{"formula": "the gas-phase dissociative ionization e⁻ + ScH(NMe2)2 → Sc(NMe2)2 + H⁺ + 2 e⁻", "xc": "B2GP-PLYP-D3(BJ)//ωB97X-D3(BJ)", "remark": "not checked against measurements", "reaction threshold energy from thermochemistry at 0 K [eV]": 16.71}
{"formula": "amorphous In-Zn oxide (In:Zn = 1:3)", "case": "In atom (neighbours O at 2.07, 2.08, 2.17, 2.23 and 2.24 Å; nearest metal Zn at 3.08 Å; 3.94 Å from the defect) at an O vacancy (charge +2; the missing O was bonded to 3 In and 1 Zn; nearest metals In at 2.0 Å, Zn at 2.3 Å, In at 2.4 Å, In at 2.7 Å and In at 3.5 Å)", "xc": "HSE06 ΔSCF on r2SCAN geometries", "remark": "not checked against measurements; a learned potential made the glass; includes a lasting rearrangement of the glass; without the cell's charged background, about 0.2 eV higher per unit of positive charge", "In 3d chemical shift in binding energy, referenced to the average of all In sites in the defect-free film [eV]": -0.04}
{"formula": "α-cristobalite SiO2(101) surface with 2.4 OSi(CH3)3 and 2.4 OH groups per nm²", "case": "Si atom (in a molecule with no bond to the surface; bonded to 3 O and C) of intact adsorbed SiPh(OMe)3, coverage 0.61 per nm²", "xc": "r2SCAN+rVV10", "remark": "one of several forms of this termination", "shortest Si-O bond distance [angstrom]": 1.62, "Si-O bond length (max) [angstrom]": 1.64, "bond distance R(Si–C) [angstrom]": 1.85, "perpendicular height above the outermost heavy atom of the adsorbate-free substrate [angstrom]": 0.6}
{"formula": "clean anatase TiO2(101)", "case": "surface Ti atom (bonded to 5 O, and to C of the adsorbate; 0.7 Å below the adsorbate-free surface's top heavy atom) beside intact adsorbed pyrrole, coverage 0.86 per nm²", "xc": "r2SCAN ΔSCF on r2SCAN+rVV10 geometries", "remark": "its calibration, in a metal, may not carry over; less sure, as electrons probably drifted into a level that the hole pulls down; less sure for a transition metal in a compound", "binding energy E_b of the titanium 2p3/2 level with respect to the vacuum level of the surface without adsorbates (calibrated to one measured line) [eV]": 463.26}
{"formula": "reaction Ru(C2H5)Cp(CO)* → Ru(C2H5)(CO)* + (Cp)* on Ru(10-11)", "xc": "harmonic transition-state theory on rev-vdW-DF2", "remark": "this method missed its lab check on barriers; a bond is so stretched that an adsorbate may be little more than its pieces; only an estimate, as no saddle converged", "lg(k_fwd/s⁻¹) at 200 °C": 11.7, "lg(k_fwd/s⁻¹) at 300 °C": 11.9, "lg(k_fwd/s⁻¹) at 400 °C": 12.0}
{"formula": "Rh", "sg": "Fm-3m", "case": "foreign In atom on the (111) crystal face, unreconstructed, with the B step (close-packed, with a triangular microfacet), on the vicinal (332) surface with terraces 12.3 Å wide, one In per 8.0 Å of step, relative to In in place of a top-layer Rh atom in the terrace's middle", "xc": "r2SCAN+rVV10 on rescaled PBEsol geometries", "remark": "not checked against measurements; run without spin, though the metal is nearly magnetic", "site energy for substitution of a step-edge Rh atom [eV]": -0.32, "relative energy of the solute on a first-layer Rh lattice site at the base of the step [eV]": 0.94, "site energy of the solute adsorbed at the step, with a bulk reservoir for the extra rhodium atom [eV]": -0.02, "terrace adatom site energy E_site (bulk reference for the extra host Rh atom) [eV]": 0.71}
{"formula": "adsorbate-free Cu(111)", "case": "Cl atom (in BCl2; bonded to B) of the adsorbed product of the step BCl3 → BCl2* + Cl*, coverage 1.14 per nm²", "xc": "PBEsol ΔSCF on r2SCAN+rVV10 geometries", "remark": "its lab check passed, but had no case like this; the product may have lower forms", "binding energy of the Cl 2p3/2 photoemission line (zero at the Fermi level, calibrated using one measured line) [eV]": 199.02}
{"formula": "amorphous In-Ga-Zn oxide (In:Ga:Zn = 1:1:4)", "case": "O atom (bonded to 1 In, 1 Ga and 1 Zn; 3.38 Å from the defect) at interstitial H (charge -1; as a hydroxyl; nearest metals Ga at 2.4 Å, Ga at 2.6 Å, Ga at 2.6 Å, Zn at 2.7 Å and Zn at 2.8 Å)", "xc": "DFT-r2SCAN", "remark": "such values missed their lab check; a learned potential made the glass; it may ionize in a larger cell; metals trap two of the electrons, and in HSE06 such forms are almost never as stable as charge +1; includes a lasting rearrangement of the glass", "¹⁷O quadrupole coupling constant (C_Q) [MHz]": 5.37, "quadrupolar asymmetry parameter η_Q": 0.42}
{"formula": "zircon (ZrSiO4)", "case": "missing O atom complexed with La replacing Zr, charge +2, spin 1/2, about C1 symmetry", "xc": "DD-PBE0 on HSE06 geometries", "remark": "the defect's images may have set the spin's place", "net spin magnetization summed over all La sites [electrons]": 0.00, "net spin magnetization summed over all O sites [electrons]": 1.03, "net spin magnetization summed over all Si sites [electrons]": -0.01, "net spin magnetization summed over all Zr sites [electrons]": -0.02}
{"formula": "O vacancy near the HfO2/SiO2/Si0.75Ge0.25(001) interface (Si0.75Ge0.25 strained to Si)", "case": "2.6 Å into the amorphous SiO2 from interface 1, the upper (001) face of Si0.75Ge0.25 against SiO2, total charge 0, reaction: among the atoms of Si-Si + H2O, a step that breaks Si-H and O-H and forms Si-H and O-H", "xc": "r2SCAN+rVV10 + transition-state theory with a kT/h prefactor", "remark": "one path at one site in one model; a more direct path may be much lower; not checked against measurements", "log10(k_f/s⁻¹) with zero-point energy correction at 125 °C": -25.0, "log10(k_f/s⁻¹) with zero-point energy correction at 400 °C": -9.3, "log10 of the ZPE-corrected reverse rate constant in s⁻¹ at 125 °C": -24.9, "log10 of the ZPE-corrected reverse rate constant in s⁻¹ at 400 °C": -9.2}
{"formula": "zinc-blende GaAs", "sg": "F-43m", "case": "missing Ga atom complexed with N replacing As, charge -3, C3v symmetry", "xc": "HSE06 at r2SCAN's lattice", "average N–Ga bond length (3 bonds of the defect N, 64-site supercell, single k-point) [angstrom]": 1.919}
{"formula": "4H-polytype SiC(0001) with every topmost Si atom bearing one OH", "case": "ordered monolayer of the silanetriol C11H26O4Si (O-H* + R-Si(OH)3 → O-Si(OH)2R* + H2O, R = 11-hydroxyundecyl), 4.07 molecules per nm², 1 per cell", "xc": "optB88-vdW on rev-vdW-DF2 geometries", "remark": "not checked against measurements; on the hexagonally stacked one of this polytype's two terraces; the silanes aren't cross-linked", "average reaction energy per adsorbate (uncoated surface and gas as reference, negative = favourable) [eV]": -1.84}
{"formula": "amorphous indium gallium oxide with an atomic In:Ga ratio of 1:2", "case": "O atom (bonded to 1 In and 2 Ga; 3.14 Å from the defect) at interstitial H (charge +1; as a hydroxyl; nearest metals Ga at 2.6 Å, Ga at 2.6 Å, Ga at 2.7 Å, Ga at 3.1 Å and In at 3.3 Å)", "xc": "HSE06 on r2SCAN geometries", "remark": "such values missed their lab check; a learned potential made the glass; includes a lasting rearrangement of the glass", "¹⁷O quadrupole coupling constant (C_Q) [MHz]": 4.83}
{"formula": "interstitial O near the a-Al2O3/a-SiO2 interface", "case": "0.3 Å into the amorphous SiO2 from interface 2, bonded to 1 Al + 1 O + 1 Si at charge 0, bonded to 3 Al at charge -2", "xc": "DFT-HSE06", "remark": "one site in one model; a metastable level; its depth differs with its charge; this method missed its lab check; includes rebonding", "mass-weighted displacement ΔQ between charge states 0 and -1 [amu^½ Å]": 12.4}
{"formula": "gaseous MnCp(CO)(CNMe)", "case": "name: carbonyl(cyclopentadienyl)(methyl isocyanide)manganese", "xc": "PBE0-D3(BJ)//ωB97X-D3(BJ)", "remark": "not checked against measurements", "anion VDE [eV]": 1.58}
{"formula": "amorphous InGaZnO_x (In/Ga/Zn molar ratio 1/3/6)", "case": "O atom (neighbours Ga at 1.90 Å (which has 5 O), Zn at 1.95 Å (4 O), In at 2.13 Å (5 O), Zn at 2.48 Å (4 O); 2.6 Å from the defect) at an O vacancy holding two H (charge 0; as two H on metals; the missing O was bonded to 3 In and 1 Zn; nearest metals Zn at 2.3 Å, In at 2.3 Å, In at 2.4 Å, In at 2.5 Å and In at 3.0 Å)", "xc": "DFT-r2SCAN", "remark": "not checked against measurements; a learned potential made the glass; with the core hole its sign may differ", "O 1s XPS binding energy shift (initial-state approximation) referenced to the mean of all O sites in the defect-free film [eV]": -0.19, "initial-state contribution to the O 1s binding energy shift, referenced to the same atom with no defect present [eV]": -0.34}
{"formula": "hydroxylated α-Al2O3(0001), with 15.3 bridging OH per nm²", "case": "band of the Ru-C stretch of C bonded to O and Ru (mixed with the skeletal bend at C bonded to O and Ru; skeletal bend at Ru bonded to six C and O; one mode per cell) at the reacting site after the step Ru(chd)(CO)3 → Ru(chd)(CO)2* + CO (chd = 1,3-cyclohexadiene), 1.4 nm² cell", "xc": "DFT-PBEsol", "remark": "not checked against measurements; the product may have lower forms", "surface-normal component of the infrared intensity per cell [km/mol]": 11}
{"formula": "Ga7AlAs8", "sg": "F-43m", "case": "Sn replacing As, an ordered alloy, on the 16e site with 4 Ga neighbours at a mean 2.46 Å", "xc": "DFT-HSE06", "remark": "this charge state isn't settled", "d_min(Sn–Ga), q = +1 [angstrom]": 2.56, "Sn dopant offset from the lattice site at q = +1 [angstrom]": 0.04}
{"formula": "zero-bias junction of FE Hf0.5Zr0.5O2(001) (Pca2_1) with V-terminated VN(111) on both sides", "case": "8 cation planes thick, ordered alloy, rock-salt VN strained to fit the film, abrupt single-domain model, polarization counted from cubic fluorite, polarized from bottom to top, with one O moved from the film's outermost layer into the electrode at the top interface, one per 79 Å², neutral cell, planes counted from the interface that the polarization points away from", "xc": "r2SCAN+rVV10", "remark": "not checked against measurements; an electrode reconstructed; the vacancy moved or changed its form; the defect may be spread over several sites", "layer-resolved out-of-plane cation–anion polar shift (cation layer 2) [angstrom]": 0.30, "layer-resolved out-of-plane cation–anion polar shift (cation layer 3) [angstrom]": 0.31, "layer-resolved out-of-plane cation–anion polar shift (cation layer 4) [angstrom]": 0.31, "layer-resolved out-of-plane cation–anion polar shift (cation layer 5) [angstrom]": 0.32, "layer-resolved out-of-plane cation–anion polar shift (cation layer 6) [angstrom]": 0.32, "layer-resolved out-of-plane cation–anion polar shift (cation layer 7) [angstrom]": 0.32}
{"formula": "freestanding ZrO2 membrane with (001) faces and 6 cation layers, derived from the polar oIII polymorph (Pca2_1)", "case": "polar axis c, 1×2 cell, with 2 × (OH⁻ added on the positive face and H⁺ added on the negative face) per 53 Å² cell", "xc": "one-shot HSE06 on r2SCAN+rVV10 orbitals and geometries", "remark": "not checked against measurements; rough, as the bare film leaves this phase", "formation energy per pair of surface charges from the clean film and H2O (negative when energetically favoured) [eV]": -0.634}
{"formula": "a single Rh adatom on Mg(0001)", "xc": "r2SCAN+rVV10", "nearest-neighbour distance to Mg at the saddle point for the most facile hop [angstrom]": 2.38, "height h at the TS of the most favorable hop, above the top atom of the clean surface [angstrom]": 1.40, "magnitude of the Hirshfeld atomic spin population N↑ − N↓ of the adatom at the easiest hop's saddle point [μB]": 0.00}
{"formula": "amorphous In-Ga-Zn oxide (In:Ga:Zn = 2:1:2)", "case": "Zn atom (bonded to 4 O at 1.89 to 2.06 Å), defect-free, quenched sample 5", "xc": "HSE06 on r2SCAN geometries", "remark": "such values missed their lab check; a learned potential made the glass", "⁶⁷Zn C_Q [MHz]": -25.7}
{"formula": "AlH3(N(CH3)3) adsorbed on Al/Co-terminated CoAl(110) precovered with 3.3 CH2CHCH2 per nm²", "case": "0.91 nm² cell", "xc": "rev-vdW-DF2", "remark": "this method missed its lab check on clean surfaces", "E_ad (negative = bound) [eV]": -2.75}
{"formula": "the aqueous cleavage of the Ti-O bond of Ti(OH)F2-OTi(OH)3 (a cluster model of TiO2) by OH⁻", "case": "3 further explicit waters, etchant at 1 mol/L, hydrolysis", "xc": "PBE0-D3(BJ)/SMD//B3LYP-D4", "remark": "this method missed its lab check; includes the metal's uptake of water; the metal may hold too few waters; forms with a further bridge, which can be much lower, were left out", "free energy of the pre-reaction complex with respect to the isolated reactants at 25 °C [kJ/mol]": -70.5, "transition-state Gibbs energy with respect to the separated reactants (Ti–O scission, 25 °C) [kJ/mol]": -25.3, "relative Gibbs energy of the post-reaction complex (25 °C, separated reactants as zero) [kJ/mol]": -28.3}
{"formula": "the second transition state in the aqueous cleavage of the Ga-N bond of Ga(OH)F(H2O)-NHGa(OH)2(H2O) (a cluster model of GaN) by HCl", "case": "3 further explicit waters, etchant at 1 mol/L, its parts already together, a path on which the metal first binds the new group; at this point: Ga-N breaks", "xc": "B3LYP-D4/C-PCM", "internuclear distance of the scissile Ga–N bond to the leaving group [angstrom]": 3.198, "imaginary-mode frequency ν_i (magnitude) [cm-1]": 63}
{"formula": "amorphous phase of Ga2O3", "case": "reaction Ga-O + NH3 → Ga-NH2 + H-O of one molecule with one Ga-O bond, at one 1.84 Å bond picked as typical, with the attacked Ga bonded to 4 O, and the leaving O to 3 Ga at angles of 114° and 114° to the bond", "xc": "r2SCAN+rVV10", "remark": "a learned potential made the glass; the attacked bond doesn't fully break", "calculated supercell bandgap at the Γ point in the transition state [eV]": 2.45, "calculated zone-center band gap of the reacted supercell [eV]": 1.80}
{"formula": "Si0.5Ge0.5(100)-2×1 with 1 ML of H (one on every dimer atom)", "case": "intact adsorbed BH3, coverage 0.82 per nm²", "xc": "r2SCAN on r2SCAN+rVV10 geometries", "remark": "one random arrangement of the alloy", "adsorbate-induced VL shift vs. the surface before adsorption [eV]": 0.23}
{"formula": "Os", "sg": "P63/mmc", "case": "F–vacancy complex, F next to 3 Os, including the vacancy's formation, F taken from HF with release of H2", "xc": "RPBE on rescaled r2SCAN geometries", "remark": "not checked against measurements", "E_sol (no ZPE) [eV]": 5.98, "impurity solution energy after r2SCAN zero-point correction [eV]": 5.93}
{"formula": "gaseous In(OEt)", "case": "name: ethoxoindium", "xc": "binary-encounter-Bethe (BEB) theory on G0W0 levels//ωB97X-D3(BJ)", "remark": "not checked against measurements", "electron-impact TICS at 10 eV [Å²]": 0.272, "electron-impact TICS at 12 eV [Å²]": 0.975, "electron-impact TICS at 15 eV [Å²]": 2.28, "electron-impact TICS at 20 eV [Å²]": 4.84, "electron-impact TICS at 30 eV [Å²]": 8.47, "electron-impact TICS at 50 eV [Å²]": 11.7}
{"formula": "ZrSi2", "sg": "Cmcm", "case": "Ga diffusion by exchange with a vacancy, on Si's site, paired with a vacancy of Si, axes c < a < b", "xc": "DFT-r2SCAN", "QTAIM (Bader) net atomic charge of Ga at the saddle point [e]": -0.29, "Ga magnetic moment at the saddle point [μB]": 0, "relaxation volume at the saddle point [Å3]": 0.3, "shortest Ga-Si interatomic distance at the saddle point [angstrom]": 2.59, "shortest Ga-Zr interatomic distance at the saddle point [angstrom]": 2.84}
{"formula": "Bi-substituted SrZrO3 perovskite (2 Bi replacing Sr, 1 Sr vacancy, 8-f.u. cell)", "case": "lowest arrangement found, stress-free, space group Pm, pseudocubic axes a ≤ b ≤ c", "xc": "DFT (LDA)", "remark": "the same calculation in r2SCAN+rVV10 missed its lab check; the cell is polar, so this may be a frozen ferroelectric's response", "soft-mode wavenumber along a [cm-1]": 98, "frequency of the soft mode polarized along b [cm-1]": 69, "polar soft-mode frequency ω_SM along c [cm-1]": 59, "relative contribution of the soft mode to the lattice dielectric constant along a": 0.15, "b-axis soft-mode contribution normalized to the b-axis ionic dielectric constant": 0.12, "fractional soft-mode contribution to ε_ion along c": 0.15}
{"formula": "β-Si3N4(0001) functionalized with 6.0 F/nm² and 6.0 NH/nm²", "case": "one impact of a neutral 25 eV Ar atom, incident along the normal, on a line that passes 0.15 Å from H 0.7 Å above the top and 0.52 Å from N 0.2 Å below the top, slab at 0 K, depths below the host's highest atom, negative above it", "xc": "r2SCAN molecular dynamics", "remark": "one trajectory, not a mean", "kinetic energy carried by the projectile 40.6 fs into the trajectory [eV]": 2.48, "kinetic energy carried by the projectile 74 fs into the trajectory [eV]": 0.58, "kinetic energy carried by the projectile 102.5 fs into the trajectory [eV]": 1.40, "kinetic energy carried by the projectile 123.4 fs into the trajectory [eV]": 2.01, "kinetic energy carried by the projectile 161 fs into the trajectory [eV]": 2.45, "kinetic energy carried by the projectile 178.7 fs into the trajectory [eV]": 2.49}